Simulation summary

We ran HSEsol on CaTlSbCl$_6$ (11-20) in No. 149 (film 14.0 angstroms in thickness) and found that its calculated VBM–CBM gap is 3.97 eV.
When RaSr$_2$F$_6$ (100) in No. 139 (film 6.3 angstroms in thickness) is calculated with HSE06, the calculated VBM–CBM gap is 6.75 eV.
We ran PBEsol on chalcopyrite AgAlSe2 in I-42d and found that its calculated VBM–CBM gap is 1.06 eV. In experiments on it, the band gap is 2.55 eV (chalcopyrite).
When SrIn$_5$ (10-10) in No. 191 (film 9.0 angstroms in thickness) is calculated with HSE06, the calculated VBM–CBM gap is 0.00 eV.